Simulation summary

formula & case & functional & remark & result \\
\hline
[Ce(C2HO4)(H2O)7]²⁺(aq) ⇌ [Ce(C2O4)(H2O)7]⁺(aq) + H⁺(aq) & ligand, in any protonation state: oxalate & r2SCAN-D4/SMD//B3LYP-D4 with 12 explicit outer waters & the same calculation in ωB97M-V/SMD missed its lab check; the method's mean absolute error on like measurements is 2.6 log units; Ce's f orbital was held fixed, which can move it by several kJ/mol & pKa at 25 °C -1.5 \\
product complex for the gas-phase ligand-exchange reaction SiF2(CH3)2 + Al(CH3)3 → SiF(CH3)3 + Al(CH3)2F & total electron spin 0 & PBE0-D3(BJ)//ωB97X-D3(BJ) & not checked against measurements & enthalpy at 298 K relative to the separated reactants -107.8 kJ/mol \\
a-SiOCN (11 at.% H, Si40O40N18C10H14 supercell) & reaction Si-N + HBr → Si-Br + H-N of one molecule with one Si-N bond, at one 1.78 Å bond picked as typical, with the attacked Si bonded to 1 O, 2 N and 1 C, and the leaving N to 3 Si at angles of 109° and 126° to the bond, in the product & r2SCAN+rVV10 & the glass is a bond-switching model; the attacked bond doesn't fully break & Bader charge of the attacked Si 2.94 e; Bader charge of the leaving N -2.02 e; Bader charge of the molecule's Br -0.67 e; Bader charge of the transferred H 0.46 e \\
sinoite (Si2N2O) & (B_Si + N_O) complex, Q = 0, S = 1, ~C1 & HSE06 hybrid DFT & such values missed their lab check; not corrected for spin contamination & zero-field splitting D (spin-spin part only) 42468 MHz; size of the zero-field splitting E (spin-spin part only) 165 MHz \\